{"compound": "chd adsorbed on Ir(111) precovered with 3.1 acac per nm²", "system": "1.61 nm² cell, acac: acetylacetonate, chd: 1,3-cyclohexadiene", "method": "rev-vdW-DF2", "remark": "this method missed its lab check on clean surfaces; the layer has a lower arrangement that the search missed; the search may have missed a lower arrangement of the layer; the clean surface's cell may differ in width; it binds differently on the clean surface", "change in adsorption energy from the clean surface (positive if weaker) [eV]": 2.14}
{"compound": "COOH adsorbed on Ru(0001) precovered with 1.3 hfac per nm²", "system": "1.59 nm² cell, hfac: hexafluoroacetylacetonate", "method": "r2SCAN+rVV10//rev-vdW-DF2", "remark": "the same calculation in rev-vdW-DF2 missed its lab check on clean surfaces; the clean surface's cell may differ in width", "change in adsorption energy from the clean surface (positive if weaker) [eV]": -0.08}